Computed values

DD-r2SCAN gives a substitutional rhodium impurity at the gallium site in monoclinic gallium sesquioxide (on the Ga site with 6 O neighbours at a mean 2.00 Å, net spin 2 μB at charge +2 and 1 μB at charge +1) (remark: the host also self-traps holes; such barriers missed their lab check, and real ones can be far lower) a classical activation energy for hole capture at charge +1, from the CC diagram of 0.00 eV and a Marcus barrier height for hole trapping at the defect with charge +1 of 0.00 eV. HISS gives a defect pair of a substitutional yttrium impurity at the aluminum site and an oxygen monovacancy in α-aluminum(III) oxide (net spin 1 μB at charge -1 and 0 μB at charge -2) (remark: the spin is unsure; a lower electronic state was found; such barriers missed their lab check, and real ones can be far lower) an electron capture barrier Eb (classical, CCD, initial charge state q = -1) of 0.04 eV and a Marcus barrier for electron capture in charge state -1 of 0.04 eV. HSE gives a defect pair of a substitutional boron impurity at the carbon site and a substitutional magnesium impurity at the silicon site in 4H-carborundum (on the hexagonal site of Si and the quasi-cubic site of C, net spin 1 μB at charge 0 and 0 μB at charge -1) (remark: one charge is never the lowest (negative U); from an extrapolated curve; such barriers missed their lab check, and real ones can be far lower) a classical activation energy for hole capture at charge -1, from the CC diagram of 0.19 eV. DD-r2SCAN gives In on Si's site next to interstitial Ni in diamond cubic Si (Fd-3m) (net spin 1 μB at charge 0 and 0 μB at charge -1, in a metastable form at charge 0) (remark: depends on the cell's size; from an extrapolated curve; such barriers missed their lab check, and real ones can be far lower) a classical activation energy for hole capture at charge -1, from the CC diagram of 0.76 eV. r²SCAN gives a substitutional lanthanum impurity at the hafnium site in hafnium(IV) oxide (Pca2_1) (net spin 1 μB at charge 0 and 0 μB at charge -1) (remark: the same atoms are lower as another defect; from an extrapolated curve; such barriers missed their lab check, and real ones can be far lower) an electron capture barrier Eb (classical, CCD, initial charge state q = 0) of 1.82 eV, a classical activation energy for hole capture at charge -1, from the CC diagram of 0.11 eV and a Marcus barrier height for hole trapping at the defect with charge -1 of 0.15 eV. DD-r2SCAN gives Au on Hf's site in HfZrO4 (Pc) (net spin 1 μB at charge -4 and 0 μB at charge -5, in a metastable form at charge -4) (remark: one charge is never the lowest (negative U); it has rearranged away from the named sites; an unsure charge correction; such barriers missed their lab check, and real ones can be far lower) an electron capture barrier Eb (classical, CCD, initial charge state q = -4) of 0.29 eV and a Marcus barrier for electron capture in charge state -4 of 0.31 eV. HSE predicts that a substitutional manganese impurity at the aluminum site in w-aluminium nitride (net spin 3 μB at charge +1 and 4 μB at charge 0) (remark: from an extrapolated curve; such barriers missed their lab check, and real ones can be far lower) has a classical activation energy for hole capture at charge 0, from the CC diagram of 0.14 eV.